CrO$_2$(110) on a CaSe(100) substrate, lattice match 2 was studied in r2SCAN+rVV10, where its minimum interfacial distance equals 2.41 angstrom and its interface dipole Δ equals 1.31 eV. Ru$_5$Si$_3$(110) on a Bi$_2$Se$_3$(0001) substrate was studied in r2SCAN+rVV10, where its minimum interfacial distance equals 2.38 angstrom and its interface dipole Δ equals -0.435 eV. Mn$_2$Au(110) on a GaGeTe(0001) substrate was studied in r2SCAN+rVV10, where its minimum interfacial distance equals 2.77 angstrom and its interface dipole Δ equals 0.752 eV. In(101) on a CuGaO$_2$(11$\bar{2}$0) substrate was studied in r2SCAN+rVV10, where its minimum interfacial distance equals 2.34 angstrom and its interface dipole Δ equals 0.0524 eV. Within r2SCAN+rVV10, Bi$_2$GeO$_5$(100) on a Cu$_3$TaS$_4$(100) substrate is found to have a minimum interfacial distance of 2.02 angstrom. ZrRh$_3$(100) on a monoclinic Al$_2$O$_3$(100) substrate was studied in r2SCAN+rVV10, where its minimum interfacial distance equals 2.25 angstrom and its interface dipole Δ equals 1.48 eV. Fm-3m Pd(110) on Pbcn BiVO4(010) was studied in r2SCAN+rVV10, where its minimum interfacial distance equals 2.04 angstrom and its interface dipole Δ equals -0.496 eV. LuMg(111) on a MoSe$_2$(0001) substrate was studied in r2SCAN+rVV10, where its minimum interfacial distance equals 2.72 angstrom and its interface dipole Δ equals -1.64 eV.